According to PBEsol ΔSCF on r2SCAN+rVV10 geometries, an O atom (in C3H8AlO2; bonded to H and Al) of the adsorbed product of the step O-AlMe(OiPr)* + H2O → O-Al(OH)(OiPr)* + CH4 (earlier: AlMe2(OiPr) monomer binds at O-H and loses Me as CH4) on amorphous InGaZnO4 with a surface OH density of 6.9 nm⁻² (coverage 0.86 per nm²) (remark: not checked against measurements; one small patch, and a learned potential made the glass; the surface is metastable, as it has a lower form; the product may have lower forms) has a ΔBE(O 1s) vs. gas-phase H2O (reference O bonded to 2 H) of -3.31 eV.